Simulation summary

Task: estimate the HSE06 hybrid DFT result for a Ga dangling bond (backed by three N) with added NH2 near the interface of SiO2 on the polar faces of GaN (0.7 Å into the GaN from interface 1, the Ga face, (0001), of GaN against SiO2) (remark: one site in one model; a lower structure may be missing; the passivant also bonds to other atoms; its depth differs with its charge; this method missed its lab check).
Answer: thermodynamic charge-state transition energy (+2/0) from the valence band top of GaN 0.71 eV